DFT results

Q: What does r2SCAN+U+rVV10 give for Tl2MnBr2Cl2 [C2/m]?
A: The enthalpy of formation is -1.2 eV atom⁻¹.

Task: estimate the DFT-r2SCAN result for a random solid solution of Ti₀.₇₅Zr₀.₂₅Si₂ [Cmcm, No. 63].
Answer: enthalpy of formation -0.6 eV atom⁻¹

Q: What does DFT-r2SCAN give for Rh7Bi4S4 [C2/m]?
A: The enthalpy of formation is -0.4 eV atom⁻¹.

Q: What does r2SCAN+U give for a random solid solution of Lu₀.₇₅Y₀.₂₅NiO₃ [P2₁/c, No. 14]?
A: The enthalpy of formation is -2.5 eV atom⁻¹.

Q: What does DFT-r2SCAN give for NaAu2 [Fd-3m]?
A: The enthalpy of formation is -0.4 eV atom⁻¹.

Q: What does r2SCAN+U give for triclinic Na₂MnP₂O₇ [P1̄, No. 2]?
A: The enthalpy of formation is -2.5 eV atom⁻¹.

Task: estimate the r2SCAN+rVV10 result for a random solid solution of In₀.₆₃₆Sb₀.₃₆₄P [F4̄3m, No. 216] (remark: The cell didn't keep the structure that is given, since its atoms moved up to 1.6 Å from their sites, so its values are those of a distorted form).
Answer: enthalpy of formation 0.0 eV atom⁻¹

Task: estimate the DFT-r2SCAN result for tetragonal Li₂Y₅In₉ [P4/nmm, No. 129].
Answer: enthalpy of formation -0.6 eV atom⁻¹